Simulation summary

1. SnSi2O6 (C222), C222 order with 33% unlike pairs: PBEsol energy relative to the C222 order with 67% unlike pairs 17.66 meV/atom